Calculated properties

With DFT-PBEsol, we obtain for GaIn3YN5 (R3m) a C33 of 256.3 GPa, a C44 of 18.73 GPa, a VRH Poisson's ratio of 0.372, a longitudinal sound speed in the polycrystalline material of 5.422 km/s, a transverse wave speed cT in a polycrystalline solid of 2.449 km/s and an elastic Debye temperature θD of 332.5 K.

Calculations on RhPtW (P4/nmm) with DFT-PBEsol yield a C33 of 447.6 GPa, a C44 of 117.7 GPa, a VRH Poisson's ratio of 0.320, a longitudinal sound speed in the polycrystalline material of 4.990 km/s, a transverse wave speed cT in a polycrystalline solid of 2.567 km/s and an elastic Debye temperature θD of 348.9 K.

Calculations on RhNi2Al3 (P-3m1) with DFT-PBEsol yield a C33 of 348.8 GPa, a C44 of 45.97 GPa, a Drude plasma energy ħω_p averaged over directions of 6.226 eV, an ωp (basal plane) of 6.152 eV, a Drude plasma frequency for light polarized along c of 6.371 eV and a directionally averaged resistivity–mean free path product of 8.032 10⁻¹⁶ Ω m².

With DFT-PBEsol, we obtain for Hf3N (P6322) a C33 of 297.9 GPa, a C44 of 83.94 GPa, a VRH Poisson's ratio of 0.282, a longitudinal sound speed in the polycrystalline material of 4.521 km/s, a transverse wave speed cT in a polycrystalline solid of 2.492 km/s and an elastic Debye temperature θD of 321.6 K.